Simulation summary

crystal & space group & case & functional & remark & result \\
\hline
Mg₆YAg₄ & P6̄m2 & - & HSE06 hybrid DFT & - & density of states within about 0.4 eV of the Fermi level 0.372 states/eV per atom \\
Ta₂MnRu₃ & P4/mmm & - & AM05 & - & density of states within about 0.4 eV of the Fermi level 0.643 states/eV per atom; spin polarisation near the Fermi level 14.69 %; largest spin moment on one atom 3.549 μB \\
Nb₂V₃Al & R3̄m & Hf-on-vanadium substitution, 1 in 12 & DFT (PBEsol) & - & density of states within about 0.4 eV of the Fermi level 1.023 states/eV per atom \\
Sr₃CaFe₄O₁₂ & P4/mmm & Cu-on-Fe substitution, 1 in 8 & r2SCAN meta-GGA & doubtful & density of states within about 0.4 eV of the Fermi level 0.131 states/eV per atom; spin polarisation near the Fermi level 23.86 %; net spin moment of the cell 24.92 μB; largest spin moment on one atom 3.155 μB \\
AgIn₄SbSe₈ & R3m & - & vdW-DF2 & - & density of states within about 0.4 eV of the Fermi level 0.174 states/eV per atom \\
titanium & P6/mmm & - & DFT-LDA & - & density of states within about 0.4 eV of the Fermi level 1.124 states/eV per atom \\
Ru₄Ir & P6̄m2 & Pd-on-Ru substitution (site 1 of 5), 12.5% Pd & HSE12s & - & density of states within about 0.4 eV of the Fermi level 0.694 states/eV per atom \\
Ca₂Ag₄SnGe₃ & Amm2 & - & r2SCAN meta-GGA & - & density of states within about 0.4 eV of the Fermi level 0.317 states/eV per atom; energy of mixing from CaAg2Ge2 and CaAg2Sn2 in the I4/mmm structure 9.221 meV/atom \\
Ti₃Nb₃Ge₄ & C2 & Al-on-Ge substitution (site 1 of 3), 1 in 12 & N12 & - & density of states within about 0.4 eV of the Fermi level 0.512 states/eV per atom \\
C15 TiCo₂ & Fd3̄m & Ca-on-Ti substitution, 1 in 8 & HSE06 hybrid DFT & - & density of states within about 0.4 eV of the Fermi level 0.818 states/eV per atom \\
Sc₈C₃O & R3̄m & Zr-on-Sc substitution (next to 3 C), 1 in 16 & OFR2 & - & density of states within about 0.4 eV of the Fermi level 0.645 states/eV per atom \\
Al₂NAs & Pmn2₁ & - & DFT (PBEsol) & - & density of states within about 0.4 eV of the Fermi level 0.149 states/eV per atom \\
CaAuAl₂ & Cmcm & - & r2SCAN meta-GGA & - & density of states within about 0.4 eV of the Fermi level 0.299 states/eV per atom \\
half-Heusler MgNiSb & F4̄3m & - & DFT (PBEsol) & - & density of states within about 0.4 eV of the Fermi level 0.473 states/eV per atom \\
RuPd₇ & Fm3̄m & neutral Ru monovacancy, 32-atom cell & DFT (PBEsol) & - & density of states within about 0.4 eV of the Fermi level 1.616 states/eV per atom \\
distrontium cuprate & Immm & Pt-on-Cu substitution, 1 in 5 & r2SCAN meta-GGA & - & density of states within about 0.4 eV of the Fermi level 0.107 states/eV per atom \\